According to r²SCAN+D3(BJ), As4Se2S3 (space group C2/c, no. 15) (-2.4% uniaxial deformation along [100]) (remark: doubtful) has a reciprocal of the direction-averaged inverse hole effective mass of 0.418 mₑ.
According to LDA, Cu2CdSiSSe3 (space group Cm, no. 8) has a reciprocal of the direction-averaged inverse hole effective mass of 0.235 mₑ.
According to rVV10, C14H12Br4 (space group P-1, no. 2) (at 1 GPa) has a reciprocal of the direction-averaged inverse hole effective mass of 1.256 mₑ.
At the r²SCAN+D4 level, thiourea (CH4N2S) (space group Pnma, no. 62) (at 2 GPa) (remark: doubtful) shows a reciprocal of the direction-averaged inverse hole effective mass of 1.100 mₑ.
According to rVV10, CTe2 (space group P4_2/mnm, no. 136) has a reciprocal of the direction-averaged inverse hole effective mass of 0.439 mₑ.
At the GLLB-SC level, BiTlF6 (space group Fm-3m, no. 225) (under uniaxial strain of +2.4% in the [001] direction, other dimensions fixed) (remark: doubtful: the differences between the cells may be largely numerical noise or rounding) shows a reciprocal of the direction-averaged inverse hole effective mass of 0.849 mₑ.
According to LDA, Mg2ZnBN3 (space group P63/mmc) (-1.5% biaxial strain in the (0001) plane) has a reciprocal of the direction-averaged inverse hole effective mass of 0.477 mₑ.
According to HSE06+D3(BJ), C10H6F6N2O2 (space group P-1, no. 2) (remark: doubtful) has a reciprocal of the direction-averaged inverse hole effective mass of 5.867 mₑ.
According to r²SCAN, BaSr2Mg3O6 (space group C2, no. 5) (+1.5% shear deformation between [100] and [010]) has a reciprocal of the direction-averaged inverse hole effective mass of 2.899 mₑ, an E(ε) − E(0) of 0.469 meV/atom and a τ_shear of 0.633 GPa.
According to vdW-DF2, monoclinic CBr4 (space group C2/c) (at 2 GPa) has a reciprocal of the direction-averaged inverse hole effective mass of 4.581 mₑ.
At the GLLB-SC level, N (space group C2/m, no. 12) (at 1 GPa) (remark: doubtful: the differences between the cells may be largely numerical noise or rounding) shows a reciprocal of the direction-averaged inverse hole effective mass of 5.101 mₑ.
According to mBJ, Sr2PI (space group R-3m, no. 166) (using the Sr2AsI cell parameters) (remark: doubtful) has a reciprocal of the direction-averaged inverse hole effective mass of 1.193 mₑ.